{"formula": "TaAl2", "sg": "I41/amd, no. 141", "xc": "DFT-r2SCAN", "formation energy [eV per atom]": -0.27}